Simulation summary

## WO₅PF (space group P1̄, no. 2)
HSE06+D3 results
calculated bandgap energy: 4.76 eV

## Mg₃CaO₄ (space group R3̄m, no. 166)
HSE06 results
calculated bandgap energy: 5.37 eV